{"formula": "beta-Co (110)", "case": "3.7 Å thick layer", "xc": "DFT (PBE)", "DOS within ~0.2 eV of E_F [states/eV per atom]": 1.501, "spin polarization around the Fermi energy [%]": -79.70, "highest spin magnetic moment among all atomic sites [μ_B]": 1.872}
{"formula": "CdSnS3", "sg": "R3m", "case": "free-standing 2D crystal, 3L", "xc": "PBE+D3(BJ)", "DOS within ~0.2 eV of E_F [states/eV per atom]": 0.262}
{"formula": "BaNi2P2", "sg": "I4/mmm", "case": "(100) surface, 4.0 Å film", "xc": "DFT (PBE)", "DOS within ~0.2 eV of E_F [states/eV per atom]": 0.458}
{"formula": "TaWO4", "sg": "Cmmm", "xc": "DFT (PBE)", "remark": "doubtful", "DOS within ~0.2 eV of E_F [states/eV per atom]": 0.428}